Computed values

compound  space group  functional  remark  result
La₃TaO₇(100) [Cmcm] on NaInSe₂(011̄2) [R3̄m]  -  r²SCAN+rVV10  -  work of separation (WoS) 0.348 J/m²; shortest distance across the interface 3.45 Å; dipole potential step across the interface -1.68 eV
BaTiO₃(100) [P4mm] covered by PbBr₂(001) [Pnma]  -  r²SCAN+rVV10 with HSE06 band edges  -  band offset VBM(PbBr₂) − VBM(BaTiO₃) 0.650 eV; band offset CBM(PbBr₂) − CBM(BaTiO₃) 0.878 eV
HfO₂(011) [Pbca] covered by NaMgF₃(010) [Pnma], lattice match 2  -  r²SCAN+rVV10 with HSE06 band edges  -  band offset VBM(NaMgF₃) − VBM(HfO₂) -2.90 eV; band offset CBM(NaMgF₃) − CBM(HfO₂) 0.698 eV
amorphous HfO₂/AuZr interface  -  r²SCAN  a learned potential made the glass  separated-electrode WF 3.47 eV; W_sep (unrelaxed) 3.12 J/m²
Mo(110) [Im3̄m] on CaMg₂As₂(101̄1) [P3̄m1]  -  r²SCAN+rVV10  this method failed a lab check: work of separation  work of separation (WoS) 1.72 J/m²
Ccce AuSn4(010) on Pnma BiF3(010)  -  r²SCAN+rVV10  this method failed a lab check: work of separation  work of separation (WoS) 0.304 J/m²
Al(100) [Fm3̄m] on CaSO₄(010) [Cmcm]  -  r²SCAN+rVV10  -  shortest distance across the interface 2.48 Å; dipole potential step across the interface 0.505 eV
MoTeSe/W₀.₂₅Mo₀.₇₅S₂ van der Waals heterostructure  -  r²SCAN+rVV10 with HSE06 band edges  this method failed a lab check: barrier for holes  band offset VBM(Mo₀.₇₅W₀.₂₅S₂) − VBM(MoTeSe) -0.389 eV
Amm2 KNbO3(010) on F-43m GaAs(110)  -  r²SCAN+rVV10 with HSE06 band edges  -  band offset VBM(KNbO₃) − VBM(GaAs) -3.49 eV; band offset CBM(KNbO₃) − CBM(GaAs) -1.50 eV
R3m MoS2(0001) on P3121 Se(10-10)  -  r²SCAN+rVV10  -  work of separation (WoS) 0.264 J/m²; shortest distance across the interface 3.25 Å; dipole potential step across the interface 0.105 eV
Cu(100) [Fm3̄m] on MnF₂(100) [P4₂/mnm]  -  r²SCAN+rVV10  -  shortest distance across the interface 2.07 Å; dipole potential step across the interface -0.860 eV
orthorhombic Sr₃PtSn₃  Imm2  r²SCAN  -  net magnetization 0.00 μB/atom
Pt(100) [Fm3̄m] on top of Bi₂GeO₅(110) [Cmc2₁]  -  r²SCAN+rVV10 with HSE06 band edges  this method failed a lab check: a barrier's change between two metals on one substrate  Schottky barrier Φn 1.86 eV; Schottky barrier Φp 1.67 eV
Sr₃SiO₅(100) [P4/ncc] covered by HfO₂(101̄) [P2₁/c], lattice match 2  -  r²SCAN+rVV10 with HSE06 band edges  -  band offset VBM(HfO₂) − VBM(Sr₃SiO₅) -1.10 eV; band offset CBM(HfO₂) − CBM(Sr₃SiO₅) -1.05 eV
Si(110) [Fd3̄m] covered by Lu₂WO₆(001) [P2/c]  -  r²SCAN+rVV10 with HSE06 band edges  -  band offset VBM(Lu₂WO₆) − VBM(Si) -3.75 eV; band offset CBM(Lu₂WO₆) − CBM(Si) -0.119 eV
Fm-3m SrO(100) on P63mc CdSe(11-20)  -  r²SCAN+rVV10  -  work of separation (WoS) 0.463 J/m²; shortest distance across the interface 2.24 Å; dipole potential step across the interface -1.78 eV
MoSe₂/MoSSe van der Waals heterostructure  -  HSE06 with r²SCAN's spin-orbit shift  -  calculated band gap Eg of MoSSe 1.94 eV; calculated band gap Eg of MoSe₂ 1.79 eV
monoclinic Pa₂VS₆  P2₁/c  r²SCAN+rVV10  -  largest local moment 1.86 μ_B; saturation magnetization 0.19 T; FM stabilisation energy against the most favourable competing order 8 meV per magnetic atom
amorphous SiO₂/La₃Au interface  -  r²SCAN  a learned potential made the glass  Φm,eff 3.15 eV; separated-electrode WF 2.65 eV
BaF₂(110) [Fm3̄m] covered by GaSb(110) [F4̄3m]  -  r²SCAN+rVV10 with HSE06 band edges  -  band offset VBM(GaSb) − VBM(BaF₂) 6.21 eV; band offset CBM(GaSb) − CBM(BaF₂) -2.01 eV
Ga₀.₅In₀.₅As/CdS heterostructure grown on InP(110)  -  HSE06 + spin-orbit coupling  -  band offset VBM(In₀.₅Ga₀.₅As) − VBM(CdS) 1.39 eV; calculated band gap Eg of Ga0.5In0.5As 0.644 eV; calculated band gap Eg of CdS 2.09 eV
P63/mmc Lu(0001) on R-3m Y2C(0001)  -  r²SCAN+rVV10  -  work of separation (WoS) 2.17 J/m²; shortest distance across the interface 3.36 Å; work function of Lu minus that of Y₂C -0.341 eV
HfNCl on SiH  -  HSE06 with r²SCAN's spin-orbit shift  -  calculated band gap Eg of SiH 2.91 eV; calculated band gap Eg of HfNCl 3.37 eV
amorphous Sc₂O₃/4H-SiC gate stack  -  r²SCAN  a learned potential made the glass  insulator density 3.46 g/cc; insulator ε∞ 4.00